Calculated properties

1. BiTh$_{2}$SbN$_{2}$ [Pccm, #49], wavelength: 1064, thickness: 10: r2SCAN, from the optical spectrum ω$_{p}$,intra 5.71 eV
2. CaGa [Cmcm, #63]: r2SCAN, from the optical spectrum ω$_{p}$,intra 4.18 eV
3. L10 PdZn: r2SCAN, from the optical spectrum ω$_{p}$,intra 7.43 eV
4. BaTe$_{3}$ [Cmcm, #63]: r2SCAN, from the optical spectrum ω$_{p}$,intra 5.60 eV
5. Li5Zr2N4 [P-3m1]: r2SCAN, from the optical spectrum ω$_{p}$,intra 3.34 eV
6. NiAsS [P213]: r2SCAN, from the optical spectrum ω$_{p}$,intra 2.98 eV
7. Dy3Sc2S6 [C2/m]: r2SCAN, from the optical spectrum ω$_{p}$,intra 4.28 eV
8. LiAcSb$_{2}$S [P4/nmm, #129]: r2SCAN+rVV10, from the optical spectrum ω$_{p}$,intra 5.54 eV
9. BaBi3Po6 [R-3m]: r2SCAN+rVV10, from the optical spectrum ω$_{p}$,intra 1.65 eV
10. Pd7Te4 [P-43m]: r2SCAN, from the optical spectrum ω$_{p}$,intra 4.87 eV
11. BaNiP [P$\bar{6}$m2, #187]: r2SCAN, from the optical spectrum ω$_{p}$,intra 3.95 eV
12. LiPt$_{3}$B [P$\bar{6}$2m, #189]: r2SCAN, from the optical spectrum ω$_{p}$,intra 5.24 eV